crystal; space group; system; theory; electronic DOS in a window of about ±0.2 eV centered on the Fermi energy [states/eV per atom]
Ca1 Sc1 Se2 (10-10); R-3m; 6.8 Å thick; r²SCAN+SOC; 0.668
Ni2 Sb1 Zr2 (101); P4/mbm; 9.6 Å thick; GGA-PBEsol; 0.727